{"formula": "a single Bi adatom at a close-packed step of Al(100)", "xc": "GGA-PBEsol", "remark": "the same calculation in r2SCAN+rVV10 missed its lab check on barriers", "energy barrier for adatom hops across the upper terrace [eV]": 0.581, "migration barrier along the step bottom, by hopping [eV]": 0.347, "downhill hopping barrier across the step, from the upper edge [eV]": 0.868, "step-edge (Ehrlich–Schwoebel) barrier for interlayer hopping, descent saddle minus terrace saddle [eV]": 0.278, "activation energy for step descent via the exchange mechanism, starting at the upper edge [eV]": 0.980, "ΔE_ES for the exchange mechanism, E_TS(descent) − E_TS(terrace) [eV]": 0.389}